Simulation summary

[r2SCAN, initial state alone] Cr6Ga2GeCN2 [Cmcm], element: Cr: mean initial-state estimate of the Cr 2p3/2 binding energy = 573.66 eV, range of the initial-state estimates of Cr 2p3/2 over the sites = 0.37 eV